First-principles data

monoclinic VSr2Cl6 [#12]; Boltzmann equation in r2SCAN+U+rVV10 (remark: without scattering by spins); lattice thermal conductivity in its worst direction at 300 K by the Boltzmann equation in r2SCAN+U: 1.45 W/(m K); mean lattice thermal conductivity at 300 K by the Boltzmann equation in r2SCAN+U: 2.73 W/(m K)